Simulation summary

[r2SCAN+rVV10] Sn4S5 in I4/m, tetragonal: formation energy = -0.42 eV per atom
[r2SCAN] Ca8CrNb7O24(O2)4 in P1, triclinic: formation energy = -2.79 eV per atom
[r2SCAN] antifluorite Mg2Pb: formation energy = -0.17 eV per atom [lab value: formation enthalpy = -52.72 kJ/mol (antifluorite, 300 K)]
[r2SCAN] Rb2ZnTe2 in Ibam, orthorhombic: formation energy = -1.05 eV per atom
[HSE06+D3] Cd4TeSe2S in I-42m: formation energy = -0.64 eV per atom
[r2SCAN] Cd4SeS3 in P-43m, cubic: formation energy = -0.80 eV per atom
[HSE06] AgZn3InS5 in P1, triclinic: formation energy = -0.79 eV per atom
[r2SCAN] Zr3BiTe in P21/m: formation energy = -0.66 eV per atom